strontium zinc oxide (Sr2ZnO3) in C2/c
functional: r2SCAN
CBM shift per unit temperature at 300 K excluding lattice expansion: -0.38 meV/K
zero-point renormalization of the conduction band minimum at fixed lattice parameters: -152 meV
conduction band edge shift at 300 K (fixed lattice): -216 meV

calcium aluminum oxide (Ca3Al2O6) in I4/mmm
functional: r2SCAN
average phonon frequency of the Ca atoms: 222 1/cm
average phonon frequency of the Al atoms: 458 1/cm
average phonon frequency of the O atoms: 428 1/cm

SrYbSi4N7 in P63mc
functional: HSE06
electronic dielectric constant: 4.58
refractive index: 2.14
optical birefringence: 0.003
below-bandgap Fresnel reflectance: 0.132
high-frequency polarizability α_∞: 19.6 Å³ per formula unit

Ba2RuO2Se2 in C2/m, at 300 K
functional: r2SCAN
cubic-to-harmonic force ratio in percent at classical thermal displacements: 21
percentage contribution of four-phonon processes to the scattering of heat-carrying phonons: 7
100 × κ_C/(κ_P + κ_C): 2

Sr2SnSbAs in P2_1/m, at 300 K
functional: r²SCAN+rVV10
lattice thermal conductivity along the a axis: 1.3 W m-1 K-1
b-direction phonon thermal conductivity k_ph: 2.6 W m-1 K-1
c-axis lattice thermal conductivity: 1.6 W m-1 K-1

mercury zinc selenide (HgZnSe2) in Pmn2_1, hole carriers
functional: r²SCAN with spin–orbit coupling
remark: The undoped crystal's own electrons and holes change the coefficient by 10 μV/K or more up to 10¹⁸ per cm³ at 600 K and up to 10¹⁹ at 900 K, and the second set's often at heavier doping and lower temperature too. Those values, of which some even have their sign reversed, hang on the gap, and on giving electrons and holes the same relaxation time. r2SCAN usually makes a gap too narrow. HSE06 gives these bands a gap of 0.81 eV
maximum PF/τ at 600 K with a Seebeck coefficient of at least 100 μV/K in magnitude: 11 ×10¹⁰ W/(m K² s)
maximum PF/τ at 900 K with a Seebeck coefficient of at least 100 μV/K in magnitude: 22 ×10¹⁰ W/(m K² s)

calcium chromium nitride (Ca2CrN3) in P-1, at 600 K
functional: r2SCAN
phonon frequency below which 50% of the heat is carried for a grain size of 100 nm: 99 1/cm
phonon frequency below which 90% of the heat is carried for a grain size of 100 nm: 335 1/cm

CaP6N12H4 in Cmce
functional: r2SCAN
electronic dielectric constant: 3.70
ionic dielectric constant: 4.57
refractive index: 1.92
optical birefringence: 0.070
below-bandgap Fresnel reflectance: 0.100
high-frequency polarizability α_∞: 26.7 Å³ per formula unit